Simulation summary

Within DFT-r2SCAN, a freestanding 2.32-nm-thick (0001)-oriented thin film of Si$_{2}$V in P6$_{2}$22 (11 atomic layers, 300 K, current along [10-10]) (remark: not checked against measurements; magnetic here, unlike the bulk, perhaps spuriously) is found to have a ballistic conductance per unit width G/W of 7.55 G₀/nm, a Sharvin conductance per unit area of 0.252 ×10¹⁵ S/m², a (G$_{bal}$/A)/(G$_{bal}$/A)_bulk of 0.627, a ratio of electrical conductivity to that of the bulk for a common constant relaxation time of 0.710 and a ratio of majority-spin to total ballistic conductance of 47 %.
Ni(CH$_{2}$CHCH$_{2}$)$_{2}$ on Al-terminated Ni$_{2}$Al$_{3}$(10$\bar{1}$1) was studied in rev-vdW-DF2 (remark: this method missed its lab check on binding energies; some starts fell apart, so it may be short-lived), where its ΔG of adsorption at 200 °C and a pressure of 10 Pa, harmonic adsorbate model equals -2.06 eV, its ΔG of adsorption at 300 °C and a pressure of 10 Pa, harmonic adsorbate model equals -1.80 eV and its ΔG of adsorption at 400 °C and a pressure of 10 Pa, harmonic adsorbate model equals -1.54 eV.